crystal  symmetry  system  method  nearest N–Si separation [angstrom]  displacement of N from the ideal lattice site [angstrom]
nickel monosilicide  Pnma  C-N pair (both atoms off-center substitutionals on Ni sites), MnP-type, 96-site supercell, C–N distance 5.17 Å, lattice-site separation 4.08 Å, no common host neighbors, C coordinated by 4 Si and 1 Ni, N by 3 Si and 1 Ni  r2SCAN  1.80  1.03